GGA-PBEsol gives a (001)-oriented rock-salt scandium monoantimonide surface in Fm-3m, cubic (11.8-Å-thick slab) (remark: doubtful: it includes the strain energy of another functional's geometry) a surface energy per unit area of 0.7 J m⁻².

r²SCAN gives a (10-10)-oriented WZ indium monoarsenide surface (3.7-Å-thick slab) a surface energy per unit area of 0.4 J m⁻². In experiments on InAs (F-43m), the surface energy is 0.43 J/m² (single crystal, (110) face, indentation).

SevenNet-l3i5+D3(BJ) (machine-learned potential) gives a (001)-oriented Cd2P3Cl surface in C2/c, monoclinic (15.1-Å-thick slab) a surface energy per unit area of 0.7 J m⁻².

GGA-PBE gives the (101) surface of ScV4N5 in P4/mmm (5.6 Å film) (remark: doubtful: the cells may differ in a second way, such as a distortion that only some of them made, so their differences needn't come from the stated change) a surface energy per unit area of 1.4 J m⁻².